Calculated properties

r2SCAN+rVV10 run on Hg4O2BrF (space group P-1) finished: density = 9.71 g/cm³, energy above competing phases = 30 meV/atom, cohesive energy = 2.04 eV/atom